First-principles data

- monoclinic Ge1 O4 Si1 (Cm, no. 8), ordered Cm structure with 50% unlike-atom pairs: DFT-LDA (remark: doubtful: it includes the strain energy of another functional's geometry) formation energy -2.44 eV/atom
- Mg3Cd (P63/mmc): PET-MAD-S 1.6 (machine-learned potential) formation energy -0.07 eV/atom; vs measured: formation enthalpy -22.6 kJ/mol for Mg3Cd (DO19)
- orthorhombic O7 Te1 Zr4 (Pmm2, no. 25): r²SCAN (remark: doubtful: it includes the strain energy of another functional's geometry) formation energy -3.25 eV/atom
- triclinic Hg4 S1 Se1 Te2 (P1, no. 1): GGA-PBEsol formation energy -0.14 eV/atom
- GaS (Fm-3m): DFT-LDA formation energy -0.57 eV/atom; vs measured: GaS (P63/mmc): formation enthalpy -209.3 kJ/mol (298 K)
- In4Al2As3Sb3 (P3m1): GGA-PBEsol formation energy -0.15 eV/atom
- hexagonal Co12 Mo2 Nb1 Ta1 (P$\bar{6}$m2, no. 187): LAK (remark: doubtful: it includes the strain energy of another functional's geometry) formation energy 0.24 eV/atom
- orthorhombic Cu1 Ga1 Se1 Te1 (I2$_{1}$2$_{1}$2$_{1}$, no. 24): DFT-LDA formation energy -0.32 eV/atom
- tetragonal Bi1 Na1 S2 (I4$_{1}$/amd, no. 141): PBE+D3(BJ) formation energy -0.88 eV/atom
- tetragonal Hf1 O5 W1 (I4mm, no. 107): SCAN (remark: doubtful: it includes the strain energy of another functional's geometry) formation energy -2.76 eV/atom
- HfNbTi2Si4 (Pmmm): optB88-vdW (remark: doubtful: it includes the strain energy of another functional's geometry) formation energy -0.38 eV/atom
- Cd6As3P (R-3m): PET-MAD-S 1.6 (machine-learned potential) formation energy 0.02 eV/atom
- monoclinic Pd1 Pt3 Si4 (Pm, no. 6): rSCAN (remark: doubtful: it includes the strain energy of another functional's geometry) formation energy -0.63 eV/atom
- rhombohedral Al1 Ga1 Sc2 Se6 (R3, no. 146): GGA-PBE formation energy -1.12 eV/atom
- FeCoPd2 (Fm-3m): MACE-MPA-0 (machine-learned potential) formation energy 0.10 eV/atom
- tetragonal Co1 Ge1 Pd1 (P4/nmm, no. 129): PET-OMat-S (machine-learned potential) formation energy -0.32 eV/atom
- rock-salt ScN (Fm$\bar{3}$m, no. 225): GGA-PBEsol formation energy -2.09 eV/atom; vs measured: formation enthalpy -284.5 kJ/mol (single crystal, 298 K)
- La2FeAlO6 (C2/m): revPBE (remark: doubtful: it includes the strain energy of another functional's geometry) formation energy -2.84 eV/atom
- tetragonal Hf1 O8 Si2 Zr1 (P$\bar{4}$m2, no. 115): GGA-PBEsol formation energy -3.02 eV/atom
- hexagonal La2 Mo1 N4 Ti1 (P$\bar{6}$m2, no. 187): GGA-PBEsol formation energy -1.18 eV/atom
- tetragonal Hf2 O8 Si1 Sn1 (I$\bar{4}$m2, no. 119): SevenNet-l3i5 (machine-learned potential) formation energy -2.75 eV/atom
- In4GaBSb6 (Cm): DFT-LDA formation energy 0.08 eV/atom
- hexagonal Ru3 Sb4 V2 (P6$_{3}$/mmc, no. 194): GGA-PBE formation energy 0.06 eV/atom
- trigonal Lu1 O3 Sc1 (P$\bar{3}$m1, no. 164): SevenNet-0 (machine-learned potential) formation energy -3.54 eV/atom